CuCa2Sr (Cmcm); r2SCAN; imaginary part of the interband dielectric function at 0.5 eV: 70; imaginary part of the interband dielectric function at 0.75 eV: 47; imaginary part of the interband dielectric function at 1 eV: 24; imaginary part of the interband dielectric function at 1.25 eV: 13; imaginary part of the interband dielectric function at 1.5 eV: 10; imaginary part of the interband dielectric function at 2 eV: 5.6
La2Ir4AsP3 (P-4m2); r2SCAN; imaginary part of the interband dielectric function at 3 eV: 13; imaginary part of the interband dielectric function at 5 eV: 9.8
Tb2Au2Sn (P4/mbm); r2SCAN; imaginary part of the interband dielectric function at 0.5 eV: 41; imaginary part of the interband dielectric function at 0.75 eV: 50; imaginary part of the interband dielectric function at 1 eV: 36; imaginary part of the interband dielectric function at 1.25 eV: 29; imaginary part of the interband dielectric function at 1.5 eV: 26; imaginary part of the interband dielectric function at 2 eV: 24
Ba4RhCu2Zn (P-6m2); r²SCAN+rVV10; imaginary part of the interband dielectric function at 0.5 eV: 50; imaginary part of the interband dielectric function at 0.75 eV: 32; imaginary part of the interband dielectric function at 1 eV: 31; imaginary part of the interband dielectric function at 1.25 eV: 22; imaginary part of the interband dielectric function at 1.5 eV: 16; imaginary part of the interband dielectric function at 2 eV: 10
Ba2NiPd (R3m); r²SCAN+rVV10; imaginary part of the interband dielectric function at 0.5 eV: 32; imaginary part of the interband dielectric function at 0.75 eV: 21; imaginary part of the interband dielectric function at 1 eV: 17; imaginary part of the interband dielectric function at 1.25 eV: 16; imaginary part of the interband dielectric function at 1.5 eV: 14; imaginary part of the interband dielectric function at 2 eV: 13
AlCuMn2 (P4mm); r2SCAN; imaginary part of the interband dielectric function at 3 eV: 13; imaginary part of the interband dielectric function at 5 eV: 11
AlGa2Rh4Y (R-3m); r2SCAN; imaginary part of the interband dielectric function at 0.5 eV: 21; imaginary part of the interband dielectric function at 0.75 eV: 24; imaginary part of the interband dielectric function at 1 eV: 26; imaginary part of the interband dielectric function at 1.25 eV: 30; imaginary part of the interband dielectric function at 1.5 eV: 26; imaginary part of the interband dielectric function at 2 eV: 20
AuIr2Si4 (R-3m); r2SCAN; imaginary part of the interband dielectric function at 0.5 eV: 36; imaginary part of the interband dielectric function at 0.75 eV: 28; imaginary part of the interband dielectric function at 1 eV: 18; imaginary part of the interband dielectric function at 1.25 eV: 13; imaginary part of the interband dielectric function at 1.5 eV: 13; imaginary part of the interband dielectric function at 2 eV: 10
Al (P4132); r2SCAN; imaginary part of the interband dielectric function at 0.5 eV: 436; imaginary part of the interband dielectric function at 0.75 eV: 208; imaginary part of the interband dielectric function at 1 eV: 103; imaginary part of the interband dielectric function at 1.25 eV: 61; imaginary part of the interband dielectric function at 1.5 eV: 36; imaginary part of the interband dielectric function at 2 eV: 15
SnY2Te (P4/mmm); r²SCAN+rVV10; imaginary part of the interband dielectric function at 3 eV: 9.0; imaginary part of the interband dielectric function at 5 eV: 7.2
RhZr2Si (Amm2); r2SCAN; imaginary part of the interband dielectric function at 3 eV: 16; imaginary part of the interband dielectric function at 5 eV: 9.4
Ni2VMg (P4/mmm); r2SCAN; imaginary part of the interband dielectric function at 3 eV: 25; imaginary part of the interband dielectric function at 5 eV: 6.0
Al2GaFe5 (I4/mmm); r2SCAN; imaginary part of the interband dielectric function at 3 eV: 11; imaginary part of the interband dielectric function at 5 eV: 7.4
AlNi7As2 (I4/mmm); r2SCAN; imaginary part of the interband dielectric function at 3 eV: 9.4; imaginary part of the interband dielectric function at 5 eV: 6.2
Y4GeP3 (Pm-3m); r2SCAN; imaginary part of the interband dielectric function at 0.5 eV: 30; imaginary part of the interband dielectric function at 0.75 eV: 20; imaginary part of the interband dielectric function at 1 eV: 9.2; imaginary part of the interband dielectric function at 1.25 eV: 8.6; imaginary part of the interband dielectric function at 1.5 eV: 8.7; imaginary part of the interband dielectric function at 2 eV: 7.7
ZrNbNi6 (P-6m2); r2SCAN; imaginary part of the interband dielectric function at 0.5 eV: 25; imaginary part of the interband dielectric function at 0.75 eV: 23; imaginary part of the interband dielectric function at 1 eV: 28; imaginary part of the interband dielectric function at 1.25 eV: 37; imaginary part of the interband dielectric function at 1.5 eV: 42; imaginary part of the interband dielectric function at 2 eV: 44